Calculated properties

crystal  system  method  remark  Co 3d share of the orbital emptied by vertical ionization [%]  N 2p share of the orbital emptied by vertical ionization [%]  root-mean-square radius of the orbital emptied by vertical ionization [Å]
gaseous Co(NH2)(iPr-amd)  name: amido(N,N'-diisopropylacetamidinato)cobalt  ωB97M-V//ωB97X-D3(BJ)  not a one-electron transition, so may not be a spectrum's first strong band  90  7  1.0